Calculated properties

| formula | symmetry | case | theory | E$_{surf}$ [J/m2] |
|---|---|---|---|---|
| Ga$_3$Mg$_4$B$_6$ (0001) | R$\bar{3}$m | differently terminated | r2SCAN | 0.93 |
| Mg2CuAs2 | P3m1 | (01-12) surface | r2SCAN | 0.58 |
| RaSeS (001) | P4/mmm | - | r2SCAN+rVV10 | 0.17 |
| Be$_2$AuIr (111) | Fm$\bar{3}$m | - | PBE | 1.43 |
| TaO$_5$As (001) | P4/n | - | r2SCAN | 0.62 |
| PtLaGe (110) | I4$_1$md | - | r2SCAN+rVV10 | 1.30 |
| Pt$_6$Li$_3$Cs (0001) | P$\bar{6}$2m | - | PBE | 0.30 |
| AlAcSi (11$\bar{2}$0) | P$\bar{6}$m2 | - | r2SCAN | 1.02 |